Task: estimate the HSE06 (VASP, unrelaxed) result for substitutional Ga on Si site 6 (2 Ti and 4 Si neighbours) in plane 2 of the a-Ti0.50Si0.50/Si contact (wide sample 3).
Answer: energy of segregation from the bulk -1.19 eV and electron Schottky barrier shift ΔφBn 0.081 eV

Q: What does r2SCAN (our DFT code, on a learned potential's structure, mesh ang: 32) give for a (11-22) grain boundary in ruthenium with oxygen occupying interstitial position 3?
A: The segregation energy per defect is -0.21 eV and the grain boundary energy per unit area is 0.66 J m⁻².

Q: What does a tunnelling model on HSE06 with spin–orbit coupling give for B for Si in plane 3 (site 4, with 4 Si as neighbours) at a contact of amorphous Ti0.50Si0.50 on Si, sample 14?
A: The decimal logarithm of the specific contact resistivity in ohm cm² is -8.91.

Task: estimate the r2SCAN (our DFT code, on a learned potential's structure, mesh ang: 32) result for a (10-15) grain boundary in Ru with S in hole 2.
Answer: segregation energy per defect -2.02 eV

Q: What does a tunnelling model on HSE06 with spin–orbit coupling give for sample 1 of the Si/amorphous Co0.50Si0.50 junction with Si replaced by P at site 2 of the film (neighbour shell of 4 Co and 2 Si)?
A: The decimal logarithm of the specific contact resistivity in ohm cm² is -8.46.

Task: estimate the DFT-HSE06 result for Se hopping along Sn(for Si¹⁺)-Se(for O)-Ge(for Si⁴⁺) at a Si(111)/SiO2 interface, model C (across 20: Si-O-Si 135°).
Answer: activation barrier Ea for the diffusion jump 0.48 eV

Q: What does PET-MAD (a learned potential) give for a Σ5(310) grain boundary in Cu with S in hole 1 and S for its roomy atom?
A: The segregation energy per defect is -0.95 eV and the GB excess volume is 1.94 Å.

Q: What does r2SCAN (our DFT code, on VASP's structure, k points: 4, spin orbit: False) give for a-Pt0.50Si0.50/Si (contact sample 1, dopant: Sb_Si, plane 4, site 1, NN: 4 Si)?
A: The energy of segregation from the bulk is -0.64 eV and the electron Schottky barrier shift ΔφBn is -1.05 eV.

Q: What does r2SCAN (CP2K, on a learned potential's structure, mesh ang: 28, transmission mesh ang: 130) give for a Σ5(310) W GB with Cl_i at site 1?
A: The area-specific resistance is 1.856 fΩ m².

Q: What does DFT-r2SCAN give for a Σ13(134) grain boundary in Mo with C in hole 1?
A: The segregation energy per defect is -1.71 eV and the GB excess volume is 0.299 Å.

Task: estimate the r2SCAN (our DFT code, on a learned potential's structure) result for a Σ3 (110) twist grain boundary in W with substitutional O at the tight site.
Answer: area-specific resistance 1.776 fΩ m²

Task: estimate the DFT-HSE06 result for the Si(0)-Si(+3)-O diffusion step of P at the (001)-oriented Si/SiO2 interface (structural model A, entry no. 5, 2.33 Å Si-Si bond, 131° Si-O-Si angle).
Answer: final-state energy relative to the initial state of the hop 2.64 eV